Simulation summary

Task: estimate the r2SCAN result for Hf substituting for Ta (3-fold site) in Ta3AlC2 [P63/mmc] (1 in 24).
Answer: average DOS within approximately ±0.4 eV of the Fermi level 0.223 states/eV per atom

Task: estimate the MACE-MPA-0 (machine-learned potential) result for neutral antisite antimony on the tin sublattice (Sb_Sn) (6-fold site) in Ni3 Sb2 Sn2 [P1] (relative to the pure elements, supercell of 35 atoms).
Answer: E_f 0.20 eV

Task: estimate the PBEsol result for the (11-20) surface of CaAg2Ga [R-3m] (11.3 Å film).
Answer: average DOS within approximately ±0.2 eV of the Fermi level 0.579 states/eV per atom

Q: What does vdW-DF-cx give for Si3 Y5 [P63/mcm]?
A: The average DOS within approximately ±0.4 eV of the Fermi level is 0.665 states/eV per atom.

Q: What does r2SCAN give for the Cd2 Hg3 S1 Te4(010) surface [Cm] (film thickness 9.0 Å)?
A: The nearest-neighbor distance averaged over all atoms is 2.670 Å, the extent of the slab's atomic coordinates along the surface normal is 7.568 Å and the separation of the closest pair of atoms is 2.470 Å.

Task: estimate the LDA result for the Al1 Ge2 Pd7(100) surface [I4/mmm] (film thickness 6.0 Å).
Answer: average DOS within approximately ±0.2 eV of the Fermi level 0.419 states/eV per atom

Task: estimate the SCAN+rVV10 result for the Fe3 Mn2 Ni2(100) surface [C2/m] (film thickness 9.9 Å) (remark: not the ground state).
Answer: magnetic moment per atom 2.27 μ_B/atom

Task: estimate the PBEsol result for the Pb2 S1 Se1(100) surface [Pmn21] (film thickness 4.3 Å).
Answer: ionization potential 4.85 eV

Q: What does PBEsol give for a neutral Sb vacancy (site 2 of 7) in InGa6Sb7 [P1] (28-atom cell, from the pure elements)?
A: The E_f is 2.14 eV.

Task: estimate the HSE12s result for hafnium-site magnesium (Mg_Hf) in baddeleyite-type hafnia (25% Mg-doped).
Answer: calculated largest energy gap near the Fermi level 2.785 eV, calculated E_gap (HOMO-LUMO) 1.908 eV, total spin magnetic moment of the cell 2 Bohr magnetons and max. atomic spin moment m_s 0.833 Bohr magnetons
In the lab, undoped HfO2 (monoclinic, P21/c) shows a band gap of 5.8 eV.

Q: What does PET-OMat-S (machine-learned potential) give for Heusler TmAg2In?
A: The E_form is -0.35 eV atom⁻¹.

Q: What does PBEsol give for Pb substituting for Cu in Cu2InGaS4 [I-42m] (1 in 8)?
A: The ΔE_sub is 2.02 eV.

Task: estimate the HSE06 result for Fe1 Zn1 [P4/mmm].
Answer: magnetic moment per atom 1.42 μ_B/atom

Q: What does SCAN+rVV10 give for a (100)-oriented surface of iridium monoboride (IrB) [Pnma] (film thickness 11.5 Å) (remark: doubtful: it includes the strain energy of another functional's geometry)?
A: The specific surface energy is 1.45 J m⁻².

Task: estimate the HSE06 result for oxygen-site arsenic (As_O) in La2 O1 S2 [Ibam] (sublattice concentration 1/6).
Answer: calculated largest energy gap near the Fermi level 1.031 eV and calculated E_gap (HOMO-LUMO) 0.000 eV

Q: What does vdW-DF3-opt1 give for the (110) surface of RuRhAlSi [F-43m] (8.3 Å film)?
A: The calculated band gap is 0.00 eV.